Experiment gives Li2TiO3 (C2/c) a density of 3.43 g/cm³. According to r²SCAN+U, lithium metatitanate [Cmc2_1] has a ρ of 2.75 g/cc and a decomposition energy (negative if stable) of 78 meV/atom.